Simulation summary

When the point defect In$_\text{N}$ in WN (space group Pm$\bar{3}$m, #221) is calculated with DFT-r2SCAN (remark: not checked against measurements), the solution energy of In relative to bulk In and N$_2$ is 5.57 eV.
We ran RPBE on rescaled r²SCAN geometries on P trapped at a vacancy in Pd (space group Fm$\bar{3}$m, #225) (P coordinated by 8 Pd, vacancy formation energy included, P referenced to gas-phase P2) (remark: not checked against measurements; run without spin, though r2SCAN would give the crystal moments) and found that its solution energy E$_{sol}$ excluding zero-point energy is -1.55 eV and its impurity solution energy after r2SCAN zero-point correction is -1.54 eV.
When O trapped at a vacancy of Si in Ti$_3$SiC$_2$ (space group P6$_3$/mmc, #194) (O neighboring 3 Ti, incl. Si vacancy formation, μ_O from O$_2$(g), μ_Si from pure Si) is calculated with DFT-r2SCAN (remark: not checked against measurements), the solution energy E$_{sol}$ excluding zero-point energy is -2.04 eV and the solution energy E$_{sol}$ including zero-point energy is -2.01 eV.
When O trapped at a vacancy of Hf in HfB2 (space group P6/mmm) (O next to 1 B, including the vacancy's formation, O taken from H2O with release of H2, removed Hf referred to the pure element) is calculated with PBEsol on rescaled r²SCAN geometries (remark: not checked against measurements), the solution energy E$_{sol}$ excluding zero-point energy is 7.69 eV and the impurity solution energy after r2SCAN zero-point correction is 7.49 eV.
When the point defect Pd$_\text{V}$ in V$_2$AlC (space group P6$_3$/mmc, #194) is calculated with RPBE on r²SCAN geometries (remark: not checked against measurements), the solution energy of Pd relative to bulk Pd and bulk V is 1.89 eV.
We ran PBEsol on r²SCAN geometries on interstitial Zn in TaB2 (space group P6/mmm) (remark: not checked against measurements; it pushes an atom of B off its site) and found that its dissolution energy of Zn, referenced to bulk Zn is 7.58 eV.
When boron interstitial in amorphous Ni$_{55}$W$_{45}$ (relaxation started from the biggest holes in the network, averaged over sites) is calculated with RPBE on r²SCAN geometries (remark: not checked against measurements; a learned potential made the glass), the E$_{sol}$ (ref. bulk B) is -1.11 eV and the solution energy at the easiest hop's saddle against bulk B is 0.12 eV.
When a vanadium-on-ruthenium substitution in RuSi (space group Pm$\bar{3}$m, #221) is calculated with PBEsol on r²SCAN geometries (remark: not checked against measurements; the lone guest isn't fully relaxed), the solution energy of V relative to bulk V and bulk Ru is 0.97 eV.
We ran DFT-r2SCAN on the point defect Ge$_\text{N}$ in Ta$_4$N$_5$ (space group I4/m, #87) (lowest-energy inequivalent site, rich limits bounded by the elemental phases or spontaneous vacancy formation, competing compounds not considered) (remark: not checked against measurements) and found that its Ge impurity formation energy in the Ta-rich limit, referenced to bulk Ge is 3.40 eV and its Ge impurity formation energy in the N-rich limit, referenced to bulk Ge is 4.97 eV.
When the point defect Ca$_\text{Ti}$ in Ti (space group P6$_3$/mmc, #194) is calculated with optB86b-vdW on r²SCAN geometries (remark: not checked against measurements), the dissolution energy of Ca, referenced to bulk Ca is 1.90 eV.
When Ge on N's site in VN (space group P-6m2) (rich limits set by the pure elements or spontaneous vacancies, ignoring other compounds) is calculated with PBEsol on r²SCAN geometries (remark: not checked against measurements), the Ge impurity formation energy in the V-rich limit, referenced to bulk Ge is 4.95 eV and the Ge impurity formation energy in the N-rich limit, referenced to bulk Ge is 7.71 eV.
When Zn on Ti's site in RuTi (space group Pm-3m) (rich limits set by the pure elements or spontaneous vacancies, ignoring other compounds) is calculated with optB86b-vdW on r²SCAN geometries (remark: not checked against measurements; may not be converged with the cell's size), the Zn impurity formation energy in the Ru-rich limit, referenced to bulk Zn is -0.73 eV and the Zn impurity formation energy in the Ti-rich limit, referenced to bulk Zn is 0.80 eV.
We ran DFT-r2SCAN on the point defect Sb$_\text{Hf}$ in HfN (space group Fm$\bar{3}$m, #225) (chemical-potential range limited by precipitation of the pure elements or by vacancies forming spontaneously, without other compounds as competing phases) (remark: not checked against measurements) and found that its Sb impurity formation energy in the Hf-rich limit, referenced to bulk Sb is 7.26 eV and its Sb impurity formation energy in the N-rich limit, referenced to bulk Sb is 6.37 eV.
When the point defect Hf$_\text{Mo}$ in MoC (space group P$\bar{6}$m2, #187) (chemical-potential range limited by precipitation of the pure elements or by vacancies forming spontaneously, without other compounds as competing phases) is calculated with RPBE on r²SCAN geometries (remark: not checked against measurements), the Hf impurity formation energy in the Mo-rich limit, referenced to bulk Hf is 0.61 eV and the Hf impurity formation energy in the C-rich limit, referenced to bulk Hf is 0.24 eV.
When tin interstitial in amorphous Ru$_{46}$W$_{28}$N$_{26}$ (relaxation started from the biggest holes in the network, averaged over sites) is calculated with PBEsol on r²SCAN geometries (remark: not checked against measurements; a learned potential made the glass), the E$_{sol}$ (ref. bulk Sn) is 0.36 eV.
We ran DFT-r2SCAN on interstitial Sn in a-C:H (36 at.% H) (defect charge +1, E$_F$ at mid-gap, mean over cells (lowest-energy site in each)) (remark: not checked against measurements; the glass is a bond-switching model; charge or spin leaves the guest in some cells) and found that its E$_{sol}$ (ref. bulk Sn) is 2.77 eV and its solution energy with a gas-phase Sn atom as reference is -0.36 eV.
When Na on Si's site in NbSi2 (space group P6222) is calculated with PBEsol on r²SCAN geometries (remark: not checked against measurements), the solution energy of Na relative to bulk Na and bulk Si is 3.54 eV.
We ran r²SCAN+rVV10 on r²SCAN geometries on an V atom inserted into amorphous Si$_3$N$_4$ (defect charge +3, E$_F$ at mid-gap, mean over cells (lowest-energy site in each)) (remark: not checked against measurements; a learned potential made the glass; the guest binds to a flaw of the glass in some cells) and found that its E$_{sol}$ (ref. bulk V) is 2.03 eV and its solution energy with a gas-phase V atom as reference is -2.88 eV.
When an extra Ni atom in amorphous Ta3N5 (charge +2, Fermi level at mid-gap, mean over cells' lowest sites) is calculated with HSE06 on r²SCAN geometries (remark: not checked against measurements; a learned potential made the glass), the solution energy with a gas-phase Ni atom as reference is -4.82 eV.
When the point defect In$_\text{N}$ in TaN (space group P$\bar{6}$2m, #189) is calculated with DFT-r2SCAN (remark: not checked against measurements; may not be converged with the cell's size), the solution energy of In relative to bulk In and N$_2$ is 12.14 eV.
When cobalt interstitial in amorphous Si$_4$O$_5$N$_2$ (defect charge +2, E$_F$ at mid-gap, mean over cells (lowest-energy site in each)) is calculated with DFT-r2SCAN (remark: not checked against measurements; a learned potential made the glass), the E$_{sol}$ (ref. bulk Co) is 3.45 eV and the solution energy with a gas-phase Co atom as reference is -1.17 eV.
We ran DFT-r2SCAN on interstitial He in IrO2 (space group P42/mnm) (most stable site, He next to 6 O and 2 Ir, He taken from He gas) (remark: not checked against measurements) and found that its solution energy E$_{sol}$ excluding zero-point energy is 2.06 eV and its solution energy E$_{sol}$ including zero-point energy is 2.18 eV.
We ran RPBE on rescaled r²SCAN geometries on Cl trapped at a vacancy of C in NbC (space group Fm$\bar{3}$m, #225) (6 Nb and 12 C around the Cl atom, energy to form the vacancy counted, Cl$_2$ gas as the Cl source, removed C placed in a pure C reservoir) (remark: not checked against measurements; the defect's cell may have distorted, which slightly raises its energy) and found that its solution energy E$_{sol}$ excluding zero-point energy is 2.51 eV and its impurity solution energy after r2SCAN zero-point correction is 2.55 eV.
We ran RPBE on r²SCAN geometries on the point defect Os$_\text{V}$ in V$_2$N (space group P$\bar{3}$1m, #162) (remark: not checked against measurements) and found that its solution energy of Os relative to bulk Os and bulk V is 2.38 eV.
When the point defect Ir$_\text{P}$ in MoP (space group P$\bar{6}$m2, #187) (chemical-potential range limited by precipitation of the pure elements or by vacancies forming spontaneously, without other compounds as competing phases) is calculated with RPBE on r²SCAN geometries (remark: not checked against measurements), the Ir impurity formation energy in the Mo-rich limit, referenced to bulk Ir is 2.42 eV and the Ir impurity formation energy in the P-rich limit, referenced to bulk Ir is 3.67 eV.
When the point defect Sb$_\text{Si}$ in RhSi (space group Pnma, #62) is calculated with RPBE on r²SCAN geometries (remark: not checked against measurements), the solution energy of Sb relative to bulk Sb and bulk Si is 1.41 eV.
When the point defect Re$_\text{W}$ in W$_2$C (space group P$\bar{3}$1m, #162) is calculated with DFT-r2SCAN (remark: not checked against measurements), the solution energy of Re relative to bulk Re and bulk W is 0.48 eV.
When the point defect Ge$_\text{i}$ in Nb$_2$N (space group P$\bar{3}$1m, #162) is calculated with optB86b-vdW on r²SCAN geometries (remark: not checked against measurements; a lower, disordered structure isn't counted; it pushes an atom of N off its site), the dissolution energy of Ge, referenced to bulk Ge is 4.05 eV.
When the point defect Co$_\text{Ru}$ in Ru$_2$Al$_3$ (space group I4/mmm, #139) is calculated with optB86b-vdW on r²SCAN geometries (remark: not checked against measurements), the solution energy of Co relative to bulk Co and bulk Ru is 0.45 eV.
We ran HSE06 on r²SCAN geometries on an extra Mo atom in amorphous MgSiO3 (charge 0, mean over cells' lowest sites) (remark: not checked against measurements; a learned potential made the glass) and found that its solution energy with a gas-phase Mo atom as reference is -1.24 eV.
We ran DD-PBE0 on r²SCAN geometries on gold interstitial in amorphous HfSiO$_4$ (in the 0 charge state, mean over the most stable site of each cell) (remark: not checked against measurements; a learned potential made the glass) and found that its solution energy with a gas-phase Au atom as reference is -0.22 eV.
When the point defect O$_\text{i}$ in TiTaN$_2$ (space group I4$_1$/amd, #141) (most stable site, O next to 2 Ti and 2 Ta and 4 N, O taken from H2O with release of H2) is calculated with RPBE on rescaled r²SCAN geometries (remark: not checked against measurements; the real crystal is probably full of vacancies, unlike this ideal one), the solution energy E$_{sol}$ excluding zero-point energy is 3.77 eV and the impurity solution energy after r2SCAN zero-point correction is 3.60 eV.